## amorphous InGaZnO4 generated with a cooling rate of 3 K/ps, Ga atom (neighbours O at 1.87, 1.90, 1.96, 1.96 and 2.02 Å; nearest metal In at 2.95 Å; 4.26 Å from the defect) at interstitial H (charge 0; as H on metal; nearest metals Zn at 1.8 Å, Ga at 2.7 Å, Zn at 2.8 Å, Ga at 3.1 Å and Ga at 3.2 Å)
DFT-r2SCAN results
remark: a learned potential made the glass; this method's Ga and In couplings were 30 to 70% too small in two measured radicals; the isotropic part lacks core polarization; this form is never the stable one in HSE06
isotropic ⁶⁹Ga hyperfine coupling: 6.0 MHz
principal ⁶⁹Ga hyperfine value (smallest in size): 3.5 MHz
principal ⁶⁹Ga hyperfine value (middle in size): 3.6 MHz
principal ⁶⁹Ga hyperfine value (largest in size): 10.8 MHz